Computed values

When laurionite-type SrHOI (010) (10.5 Å thick) is calculated with HSE06 hybrid DFT, the specific surface energy is 0.42 J m⁻².
When V₅Pd (010) [C2/m, monoclinic] (9.1 Å thick) is calculated with r²SCAN+SOC, the vacuum work function is 3.73 eV.
We ran optB88-vdW on a P-for-O substitution (site 3 of 3) in MgY₂HfO₆ [P2₁/c, monoclinic] (1 of 24 replaced) (remark: doubtful: it includes the strain energy of another functional's geometry) and found that its energy of substitution is 8.47 eV.
We ran HSE06 hybrid DFT on Ba₃ZnInGe₂ [C2/c, monoclinic] (remark: doubtful: it includes the strain energy of another functional's geometry) and found that its formation energy is -0.53 eV atom⁻¹.
We ran r2SCAN meta-GGA on BaAg₂Sb₂ [P4/nmm, tetragonal] and found that its DOS within ~0.2 eV of E_F is 0.323 states/eV per atom.
When a neutral Li interstitial defect in Cd₂HfSnO₆ [R3, rhombohedral] (relative to the pure elements, supercell of 30 atoms) is calculated with MACE-MPA-0 (machine-learned potential), the energy of formation is -0.38 eV.
We ran DFT (PBEsol) on a Cl-for-S substitution (4-fold site) in Nb₆SnS₈ [P3̄, trigonal] (1 of 24 replaced) and found that its DOS within ~0.4 eV of E_F is 0.340 states/eV per atom.
We ran r2SCAN meta-GGA on Cs₂MnCl₆ (110) [Fm3̄m, cubic] (14.3 Å thick) and found that its E_vac − E_CBM is 5.71 eV.
We ran r²SCAN+SOC on a neutral Se monovacancy (site 6 of 7) in TaW₃SSe₇ [P3m1, trigonal] (relative to the pure elements, supercell of 36 atoms) (remark: doubtful: it includes the strain energy of another functional's geometry) and found that its energy of formation is 3.16 eV.
When Mo substituting for Ta (site 5 of 7) in Ta7WC4 [Pm] (1 in 14) is calculated with r²SCAN+SOC (remark: doubtful: it includes the strain energy of another functional's geometry), the energy of substitution is 1.00 eV.
When a neutral O interstitial defect in MgMnAu₁₄ [P4/mmm, tetragonal] (simulation box of 32 atoms) is calculated with DFT-LDA (remark: doubtful), the net μ_spin per cell is 8.729 μB.
We ran MACE-MPA-0 (machine-learned potential) on a neutral Hf-on-Zr antisite in Hf4ZrN4 [I4/m] (36-atom cell, from the pure elements) and found that its energy of formation is 0.05 eV.
We ran DFT (PBEsol) on In₂ScAgPd₂ [I4mm, tetragonal] and found that its volume is 17.9 Å³ per atom.
When a (110) film of RhNiAl2 (about 12 Å thick) is calculated with HSE06 hybrid DFT, the vacuum work function is 4.91 eV.
When the (101) surface of Hf2Ti4In2C [I4/mmm] (4.9 Å film) is calculated with HSE06 hybrid DFT, the DOS within ~0.2 eV of E_F is 0.753 states/eV per atom.
When SrCaCuN [Cmcm, orthorhombic] is calculated with DFT (PBEsol), the volume is 20.7 Å³ per atom.
We ran r2SCAN meta-GGA on PtAg₄Cu₃ [Pmmm, orthorhombic] and found that its formation energy is 0.07 eV atom⁻¹.
When orthorhombic lanthanum tantalate is calculated with HSE06 hybrid DFT, the calculated E_g is 4.98 eV.
When the (11-20) surface of CsCoF3 [P63/mmc] (9.3 Å film) is calculated with r²SCAN+rVV10 (remark: doubtful: the reference from which the result counts may be unsound), the specific surface energy is 0.27 J m⁻².
When a Nb-for-Ti substitution in Heusler TiCo₂Al [Fm3̄m, cubic] (1 of 8 replaced) is calculated with r2SCAN meta-GGA, the a is 5.819 Å, the average nearest-neighbor distance at the 8-coordinate dopant site is 2.530 Å and the relative change in volume per atom is 1.031 %.
When RhCoNiAl₃ (110) [P4mm, tetragonal] (8.2 Å thick) is calculated with r2SCAN meta-GGA (remark: doubtful), the vacuum work function is 4.81 eV.
We ran SevenNet-l3i5 (machine-learned potential) on YRu₄As₁₀P₂ [P1, triclinic] and found that its bulk elastic modulus is 125 GPa.
When a neutral Ni vacancy in Mg2NiAu4 [I4/mmm] (28-atom cell, from the pure elements) is calculated with SOGGA, the energy of formation is 1.22 eV.
When S substituting for O in Sr5Bi2O2 [P4/mmm] (1 in 8) is calculated with BLYP, the calculated max. energy gap near E_F is 0.774 eV and the calculated HOMO-LUMO gap is 0.774 eV.